Computed values

According to PBEsol, the band of the rock of CH3 bonded to Si (mixed with the antisymmetric Si-C stretch of CH3 bonded to Si; the 3rd highest in wavenumber of 3 such; one mode per cell) at the reacting site before the step O-H* + O-SiMe2(NMe2)* → (O)2SiMe2* + HNMe2 (earlier: SiMe2(NMe2)2 binds at O-H and loses NMe2 as HNMe2) on OH-terminated amorphous SiO₂ (4.1 OH nm⁻²) (simulation cell of 1.5 nm²) (remark: not checked against measurements; one small patch, and a learned potential made the glass; rough, from few k-points) has an IR intensity per cell summed over both in-plane directions of 0.2 km/mol.
According to PBEsol, the band of the Si-H stretch of SiH bonded to three Si (2 modes per cell) at the reacting site before the step PH3(g) → PH2* + H* (at two bonded surface atoms (bare Si and bare Si)) on otherwise H-covered Si(110) (1.3 nm² cell) (remark: not checked against measurements) has an IR intensity per cell with the field normal to the surface of 16 km/mol.